Simulation summary

DFT (r2SCAN) run on SrAg2H (space group P-6m2) finished: net magnetization = 0.0 μ_B/atom
DFT (r2SCAN) run on Ca3CTe (space group Pm-3m) finished: net magnetization = 0.0 μ_B/atom
DFT (r2SCAN) run on Ba2LiNF2 (space group Immm, No. 71) finished: net magnetization = 0.0 μ_B/atom
DFT (r2SCAN) run on ScNb2B4C (space group R-3m) finished: net magnetization = 0.0 μ_B/atom